Calculated properties

We ran r2SCAN on Be on Ga's site next to Ga on As's site in zinc-blende GaAs (F-43m) (charge -1) (remark: such values missed their lab check; one k-point can split like atoms by about 0.3 eV) and found that its initial-state contribution to the As 3d XPS binding-energy shift from the pristine crystal, averaged over 3 atoms 2.9 Å from the defect centre is -0.31 eV, its initial-state contribution to the As 3d XPS binding-energy shift from the pristine crystal, averaged over 3 atoms 4.3 Å from the defect centre is -0.31 eV, its initial-state contribution to the As 3d XPS binding-energy shift from the pristine crystal, averaged over 2 atoms 5.1 Å from the defect centre is -0.23 eV and its As 3d XPS binding energy shift from the pristine host (initial-state approximation, one atom 5.2 Å away from the defect center) is -0.25 eV.